Computed values

crystal  case  method  remark  oxygen K-edge absorption threshold shift ΔE relative to the same atom in the absence of the defect [eV]  centre-of-gravity shift of the O K-edge absorption spectrum with respect to the same atom in the defect-free cell [eV]
amorphous form of InGaZnO4  O atom (neighbours Ga at 1.87 Å (which has 4 O), Zn at 2.09 Å (3 O), In at 2.09 Å (6 O); 3.26 Å from the defect) at an O vacancy (charge 0; the missing O was bonded to 2 Ga and 1 Zn; nearest metals Ga at 2.3 Å, Zn at 2.7 Å, Ga at 3.1 Å, Ga at 3.2 Å and Zn at 3.5 Å)  r2SCAN with half a core hole  such values missed their lab check; a learned potential made the glass; includes a lasting rearrangement of the glass  -0.81  -0.18